First-principles data

When a (110)-oriented KNaPdSe2 surface (Cmc21) (3.6 Å film) is calculated with HSE, the calculated electronic band gap is 1.6 eV. When a (100)-oriented RhAgTe4 surface (P2/m) (15.4 Å film) is calculated with MVS, the calculated electronic band gap is 0.0 eV. We ran HSE on a (100)-oriented In2Ga2AlSb5 surface (I-4m2) (4.4 Å film) and found that its calculated electronic band gap is 1.4 eV. We ran HSEsol on BaCaO2 (P-6m2) and found that its calculated electronic band gap is 4.0 eV. We ran HISS on a (11-20)-oriented KTlO2 surface (R-3m) (6.9 Å film) and found that its calculated electronic band gap is 3.4 eV. We ran HSE on Sr2CaYMg8Pt4 (Cm) and found that its calculated electronic band gap is 0.0 eV. When GeSbSe3 (R-3) is calculated with r²SCAN+D3(BJ), the calculated electronic band gap is 0.3 eV. We ran GGA-PBEsol on a (001)-oriented CrB-type nickel monoboride surface (10.4 Å film) and found that its calculated electronic band gap is 0.0 eV. Experiment gives bulk NiB (Cmcm) a band gap of 0 eV (metallic, no gap). When Ti4MoAl3 (I4/mmm) is calculated with HSE, the calculated electronic band gap is 0.0 eV. We ran GGA-PBEsol on MnRuIrGe (F-43m) and found that its calculated electronic band gap is 0.0 eV. When the (11-20) surface of Au2Cu2Sn3Bi (P3m1) (8.6 Å film) is calculated with HSE, the calculated electronic band gap is 0.0 eV. When the (11-20) surface of SrAl (R-3m) (8.9 Å film) is calculated with HSE, the calculated electronic band gap is 0.0 eV. We ran HSE on Ti3Nb3GeSi2 (P-62m) and found that its calculated electronic band gap is 0.0 eV. When a (100)-oriented stannite Ag2CdGeSe4 surface (8.8 Å film) is calculated with GGA-PBEsol, the calculated electronic band gap is 0.6 eV. We ran r²SCAN+rVV10 on a (001)-oriented LaCrS3 surface (Pnma) (6.5 Å film) and found that its calculated electronic band gap is 1.3 eV. When Rb2NaIrBr6 (P-3m1) is calculated with MS0, the calculated electronic band gap is 2.2 eV. When a thin (110)-oriented layer of AgIn5 (about 9 Å thick, with Cd for the outermost In) is calculated with GGA-PBEsol, the calculated electronic band gap is 0.0 eV. When a (110)-oriented MgTi2Nb surface (P4/mmm) (11.7 Å film) is calculated with HSE, the calculated electronic band gap is 0.0 eV. When MgTiIrGa (F-43m) is calculated with LDA, the calculated electronic band gap is 1.0 eV. When a (11-20)-oriented Ga3AlPSb3 surface (P3m1) (8.4 Å film) is calculated with HISS+SOC, the calculated electronic band gap is 1.5 eV. We ran GGA-PBEsol on a thin (110)-oriented layer of TiNbMnRu (about 9 Å thick, with Re for the outermost Mn) and found that its calculated electronic band gap is 0.0 eV. We ran HSE on the (001) surface of BaH4O2Br2 (C2/c) (3.8 Å film) and found that its calculated electronic band gap is 5.4 eV. When a (101)-oriented Ti3RhPt2 surface (P4/mmm) (10.9 Å film) is calculated with HISS, the calculated electronic band gap is 0.0 eV. When a (11-20)-oriented FrLuS2 surface (P63/mmc) (4.0 Å film) is calculated with r²SCAN, the calculated electronic band gap is 3.3 eV. When a thin (110)-oriented layer of ScZrPtPd (about 9 Å thick) is calculated with HSE, the calculated electronic band gap is 0.0 eV. We ran HSE on a thin (110)-oriented layer of Sc2CuS (about 10 Å thick (on the ordered crystal's own axes), with Al for the outermost Sc) and found that its calculated electronic band gap is 0.0 eV. We ran HISS on a (11-20)-oriented Sc2BiS surface (R-3m) (7.6 Å film) and found that its calculated electronic band gap is 0.0 eV. When a (001)-oriented Cu2HfS2Se surface (C2/m) (13.3 Å film) is calculated with HSE, the calculated electronic band gap is 1.6 eV. When BaTa2Se3S3 (Cm) is calculated with HSE, the calculated electronic band gap is 1.7 eV. When a (001)-oriented Ti2Rh surface (Cmcm) (8.7 Å film) is calculated with HSE, the calculated electronic band gap is 0.0 eV. Measurements on bulk Ti2Rh (phase not stated) find a band gap of 0 eV (a metal, no gap). When Ba2Sn3PbTe6 (Cm) is calculated with BLYP, the calculated electronic band gap is 1.0 eV. When LaNi4In6 (I-42m) is calculated with HISS, the calculated electronic band gap is 0.0 eV.